Calculated properties

DFT-r2SCAN run on CaTi2In2Ga2 [Imm2, #44] finished: mean In–neighbor distance (11 nearest neighbors) = 3.012 Å